formula & space group & functional & remark & total magnetic moment per atom [Bohr magnetons per atom] \\
\hline
Nd2Tb4O8(O2) & Cm & r²SCAN & 4f moments left out & 0.00 \\
monoclinic Bi2NiS5 & P21 & r2SCAN+rVV10 & - & 0.00 \\